Simulation summary

Compound	Case	Theory	Remark	Base-10 logarithm of the diffusivity in m²/s at 25 °C	Base-10 logarithm of the diffusivity in m²/s at 100 °C	Base-10 logarithm of the diffusivity in m²/s at 400 °C
additional O atom in a-TiB2	average over simulation cells, without tunneling correction	RPBE + harmonic transition-state theory on rescaled r2SCAN geometries and vibrations	not checked against measurements; the glass itself settled at a site, which makes this unsure; the glass itself settled at a saddle, which makes this unsure; a most stable site has a host atom moved to another place, and a lower one may have been missed; an unconverged hop may be higher; a lower path may have been missed; for H in metallic glasses such barriers are mostly above the measured ones; a learned potential made the glass; may be off by several orders of magnitude	-63.1	-51.7	-31.6